First-principles data

We ran r2SCAN ΔSCF on r2SCAN+rVV10 geometries on a surface Ta atom (bonded to H and 10 Ta, and to C of the adsorbate; level with the adsorbate-free surface's top heavy atom; one of 2 alike) beside intact adsorbed aniline on bare Ta(110) (coverage 0.81 per nm²) (remark: its lab check passed, but had no case like this) and found that its Ta 4f7/2 core-level binding energy relative to EF (calibrated against one experimental peak) is 22.01 eV, its ΔBE(Ta 4f7/2) vs. the substrate peak is 0.44 eV, its initial-state contribution to the substrate-referenced tantalum 4f7/2 binding-energy shift is 0.56 eV and its final-state relaxation term in BE(Ta 4f7/2) − BE(substrate Ta 4f7/2) is -0.12 eV.